r2SCAN+rVV10 run on monoclinic (P21/c) ZrO2 with Al on 12.5% of the cation sites, Ti on 6.25% of the cation sites and compensating vacancies on 3.12% of the O sites, stress-free, one quasi-random Zr26Al4Ti2O62 cell finished: effective number of nearest neighbors of O = 3.1, mean bond length of oxygen atoms = 2.075 Å
LAK + Landauer transport run on substitutional Co on Al sites at the Σ5 (210)[001] STGB in L1₂ Al3Sc, 2.68 solute atoms per nm² (remark: the same calculation in r2SCAN missed its lab check on pure metals' clean boundaries; may not be converged) finished: ΔγGB (specific resistance change from the clean GB) = 1.13 fΩ m², ASR (area-specific resistance) = 2.69 fΩ m², mean electron reflection probability = 60.7 %, ballistic Landauer conductance per unit area = 0.2258 ×10¹⁵ S/m²
ωB97M-V/C-PCM//B3LYP-D4 run on the aqueous cleavage of the In-P bond of In(OH)2(H2O)-PH2 (a cluster model of InP) by HF, no further explicit waters, etchant at 1 mol/L, a path on which the metal first binds the new group (remark: this method missed its lab check; the metal has fewer neighbors than in many solids, so may react far more easily than its film; the metal may hold too few waters; ωB97M-V's barriers on metals are below measured ones) finished: Gibbs energy of activation at 25 °C taken as the largest increase from the reactants or any preceding minimum on or off the reaction path = 115.3 kJ/mol, common logarithm of the transition-state theory (TST) rate per bond per second in 1 molar etchant at 25 °C = -7.4
optB88-vdW//rev-vdW-DF2 run on the reaction AlH2(iPr-amd)* → AlH2* + iPr-amd* on Al/Co-terminated CoAl(110), iPr-amd: N,N'-diisopropylacetamidinate (remark: the same calculation in rev-vdW-DF2 missed its lab check; only an estimate, as no saddle converged; further bonds break past the saddle) finished: transition-state energy relative to the adsorbed reactant = 3.49 eV, saddle-point energy with respect to the gaseous reactant = -0.37 eV
r2SCAN+rVV10 run on CaF2(111), top Ca atom (originally bonded to 7 F), 1.52 nm² cell finished: Bader atomic charge of Ca = 1.70 e, smallest bond length linking the calcium atom to the surface = 2.33 Å
PBEsol run on Zn at the symmetric [1-210] tilt grain boundary with (10-13) boundary plane in hcp Ru, one solute atom per 0.67 nm² (remark: only its sign in r2SCAN was checked against measurements) finished: Rice-Wang strengthening energy per solute atom (positive = strengthening, negative = embrittling), solute in its most stable site on either fracture surface = -1.13 eV
r²SCAN run on a-In–Ga–Zn–O with cation ratio In:Ga:Zn = 4:2:3, O atom (bonded to 2 In and 1 Zn; to 2 In and 2 Zn without the defect; 2.75 Å from the defect) at an O vacancy holding one H (charge +1; as H on metal; the missing O was bonded to 3 In; nearest metals In at 2.0 Å, In at 2.5 Å, Zn at 2.8 Å, In at 2.9 Å and In at 3.3 Å) (remark: such values missed their lab check; a learned potential made the glass) finished: oxygen-17 quadrupolar coupling C_Q = 3.91 MHz, EFG tensor asymmetry = 0.61
transition-state theory on HSE06-D3(BJ)//r2SCAN+rVV10 run on β-phase Si3N4(0001) covered by 6.0 OH and 6.0 NH per nm², bis(2,4-dimethylpentadienyl)ruthenium adsorbed, 1.50 nm² cell, gas at 10 Pa (remark: not checked against measurements; the slab has a lower form) finished: base-10 logarithm of the equilibrium fractional coverage of the intact adsorbate at 250 °C, without reactions = -5.6
transition-state theory on rev-vdW-DF2//r2SCAN+rVV10 run on bare W(110), (diisopropylamino)silane adsorbed on a full inhibitor layer of aniline (bound by aniline → C6H6N* + ½ H2; 2.0 per nm²), 1.48 nm² cell (remark: not checked against measurements; with estimated vibrations) finished: Arrhenius activation energy for molecular desorption (250 °C) = 3.20 eV, log10[k_des,mol (s⁻¹)] at 150 °C = -19.4, log10[k_des,mol (s⁻¹)] at 250 °C = -12.1, log10[k_des,mol (s⁻¹)] at 350 °C = -7.2
rev-vdW-DF2//r2SCAN+rVV10 run on wurtzite-structure (B4) CoO(0001) with 5.7 bridging OH per nm², standing in for the native oxide of cobalt, inhibitor layer of (dimethylamino)trimethylsilane (bound by SiMe3(NMe2) + H* → SiC3H9* + C2H7N), 1.40 nm² cell (remark: r2SCAN+rVV10 missed its lab check on layers' densities and losses; this layer may not form; this method nearly closes the oxide's gap) finished: full-layer coverage, until sites run out or further molecules gain over 0.5 eV less than the first = 2.8 molecules per nm²
rev-vdW-DF2//r2SCAN+rVV10 run on α-cristobalite SiO2(101) with 4.9 Q3 silanols (single Si-OH) per nm², reaction O-Zr(NMe2)3* + H → O-Zr(NMe2)2* + HNMe2 (ligand's removal by a hydrogen atom; following O-H* + Zr(NMe2)4 → O-Zr(NMe2)3* + HNMe2; the grafted Zr is bonded to one O and one OH of the surface), 1.63 nm² cell (remark: not checked against measurements; other bonds change too) finished: E(separated products) − E(separated reactants) = -0.93 eV, reaction energy excluding product desorption (separated reactants to adsorbed products) = -1.57 eV, desorption energy of the gas-phase product = 0.63 eV
r²SCAN run on a-In–Ga–Zn–O with cation ratio In:Ga:Zn = 3:1:2, Zn atom (bonded to 4 O; 3.45 Å from the defect) at an O vacancy (charge +2; the missing O was bonded to 2 In and 2 Zn; nearest metals Zn at 2.1 Å, In at 2.4 Å, In at 2.5 Å, Zn at 2.5 Å and In at 3.2 Å) (remark: not checked against measurements; a learned potential made the glass; without the cell's charged background, about 0.2 eV higher per unit of positive charge; with the core hole its sign may differ) finished: initial-state chemical shift of the Zn 1s binding energy from its mean in the defect-free film = 0.25 eV, Zn 1s binding energy shift in the initial-state approximation, relative to the same atom without the defect = 0.13 eV
PBE0-D3(BJ)//ωB97X-D3(BJ) run on the gas-phase dissociative ionization e⁻ + VBr2 → VBr⁺ + Br + 2 e⁻ (remark: not checked against measurements) finished: thermodynamic energy threshold E_thr at 0 K = 11.50 eV
PBE0-D3(BJ)//ωB97X-D3(BJ) run on the gas-phase dissociation Mn(CO)2 → Mn(CO) + CO (remark: not checked against measurements; a ligand is only loosely held, with no true bond) finished: bond dissociation energy (BDE) at 0 K = 1.09 eV
PBE0-D3(BJ)//ωB97X-D3(BJ) run on gas-phase dissociative ionization e⁻ + Ni(OMe) → Ni⁺ + OCH3 + 2 e⁻ (remark: not checked against measurements; the double hybrid and the other functionals disagree) finished: thermodynamic energy threshold E_thr at 0 K = 10.39 eV
ωB97M-V/SMD//B3LYP-D4 run on silicon nitride wet-etch step in which aqueous H3O⁺ breaks the Si-N bond of the model cluster Si(OH)2F-NHSiH3 by acid hydrolysis, 3 further explicit waters, etchant at 1 mol/L, associative path (remark: this method missed its lab check) finished: electronic energy of the pre-reaction complex with respect to the separated reactants = -32.7 kJ/mol, electronic energy of the Si–O bond-forming first transition state with respect to the separated reactants = -29.7 kJ/mol, electronic energy change from the separated reactants to the first intermediate (adduct) = -60.9 kJ/mol, electronic energy change from the isolated reactants to transition state 2 (hydrogen transfer) = -50.8 kJ/mol, ΔEel(separated reactants → adduct IM2) = -66.5 kJ/mol, electronic energy of TS3 (Si-N bond cleavage) relative to the separated reactants = -39.8 kJ/mol
rev-vdW-DF2 run on SiO* dissociation to O* and Si* on Si-terminated IrSi(011) (indexed with b < a < c) (remark: this method missed its lab check) finished: transition-state energy relative to the adsorbed reactant = 1.62 eV, saddle-point energy with respect to the gaseous reactant = -1.60 eV
HSE06 run on monoclinic HfO2, Os at the Hf position (Os_Hf), net spin 1 μB at charge -3 and 0 μB at charge -4, in a metastable form at charge -3 (remark: one charge is never the lowest (negative U); such values missed their lab check) finished: Franck–Condon energy EFC in final charge state -3, from the ground-state geometry of initial charge state -4 = 0.94 eV, Huang–Rhys factor S for relaxation in charge state -3 from the geometry of charge state -4 = 24, effective vibrational energy ħΩ of the charge -3 state along the -3/-4 configuration coordinate = 32 meV, Franck–Condon energy EFC in final charge state -4, from the ground-state geometry of initial charge state -3 = 0.94 eV, Huang–Rhys factor S for relaxation in charge state -4 from the geometry of charge state -3 = 23, effective vibrational energy ħΩ of the charge -4 state along the -3/-4 configuration coordinate = 33 meV
rev-vdW-DF2//r2SCAN+rVV10 run on H-covered Si(001)-2×1, strained by +1.5% in its plane, neutral As atom on Si's site, 2.44 nm² cell (remark: r2SCAN+rVV10 missed its lab check) finished: E_seg, 9th → 6th layer (negative if favorable) = 0.00 eV, segregation energy from the ninth atomic layer to the top atomic layer, with that site's H gone to the gas as ½ H2 (negative if favourable) = -0.86 eV
DD-PBE0 run on missing oxygen atom in amorphous In-Zn oxide with an In-to-Zn atomic ratio of 1:2, 156-atom sample no. 3, Fermi level at the conduction band minimum, against ½O2 (remark: a learned potential made the glass; not checked against measurements) finished: min. E_f over sites (charge state +2) = 1.96 eV, min. E_f over sites (charge state 0) = 1.97 eV
transition-state theory on rev-vdW-DF2//r2SCAN+rVV10 run on stepped Si(001)-(2×1) with nonrebonded SB steps, H-terminated except at the reaction site, reaction SiH3CH3(g) → SiH2CH3* + H* (dissociative adsorption) at two neighbouring atoms of a step's edge (bare Si and bare Si), 4.73 nm² cell (remark: r2SCAN+rVV10 missed its lab check on barriers; a spin crossing wasn't calculated) finished: log10(k/s⁻¹) from the adsorbed state at 800 °C = 11.7, log10(k/s⁻¹) from the adsorbed state at 1000 °C = 11.8
rev-vdW-DF2 run on Si substituting for Ni at the coincidence interface of Pnma NiSi(010) with two sheets of graphene, one antisite atom per 1.13 nm², matched at 4:21 surface cells, rotated by 12.6°, graphene strained by 2.4% and 1% (remark: the same calculation in r2SCAN missed its lab check; an idealized interface, with no sites tried inside the graphene) finished: Rice–Wang cohesion change ΔW_sep per antisite atom on the NiSi fracture surface (negative means embrittling, positive means strengthening) = -0.10 eV
r²SCAN run on amorphous In-Zn oxide (In:Zn = 1:1), O atom (bonded to 3 In and 1 Zn; 3.94 Å from the defect) at an O vacancy (charge +2; the missing O was bonded to 2 In and 2 Zn; nearest metals Zn at 2.3 Å, In at 2.5 Å, In at 2.7 Å, Zn at 3.1 Å and Zn at 3.2 Å) (remark: such values missed their lab check; a learned potential made the glass) finished: oxygen-17 quadrupolar coupling C_Q = 3.01 MHz, EFG tensor asymmetry = 0.89
r2SCAN-D4//ωB97X-D3(BJ) run on the gas-phase dissociation WOF4(OMe2) → WF4(OMe2) + O (remark: not checked against measurements) finished: bond dissociation energy (BDE) at 0 K = 7.85 eV